## free pair of neutral helium and krypton atoms, lowest electronic state found, the interaction energy over the bare nuclei's repulsion
scalar-relativistic r2SCAN results
remark: this method missed its lab check on noble gases' repulsion below 80 eV
screening function at r = 1.3 Å: 0.0128
screening function at r = 1.4 Å: 0.0101
screening function at r = 1.5 Å: 0.00787
screening function at r = 1.6 Å: 0.00605
screening function at r = 1.8 Å: 0.00348
screening function at r = 2 Å: 0.00193

## free pair of neutral carbon and hafnium atoms, lowest electronic state found, the interaction energy over the bare nuclei's repulsion
scalar-relativistic r2SCAN results
remark: not checked against measurements; lacks spin-orbit coupling, which matters here
screening function at r = 1.4 Å: 3.56e-05
screening function at r = 1.5 Å: -0.000580
screening function at r = 1.6 Å: -0.000997

## an isolated pair of neutral Cl and Cr atoms, lowest electronic state found, the interaction energy over the bare nuclei's repulsion
scalar-relativistic r2SCAN results
remark: not checked against measurements
screening function at r = 0.5 Å: 0.0717
screening function at r = 0.6 Å: 0.0507
screening function at r = 0.7 Å: 0.0356
screening function at r = 0.8 Å: 0.0240
screening function at r = 0.9 Å: 0.0163
screening function at r = 1 Å: 0.0115

## free pair of neutral hydrogen and arsenic atoms, lowest electronic state found, the interaction energy over the bare nuclei's repulsion
scalar-relativistic r2SCAN results
remark: not checked against measurements
screening function at r = 1.2 Å: -0.00355
screening function at r = 1.3 Å: -0.00641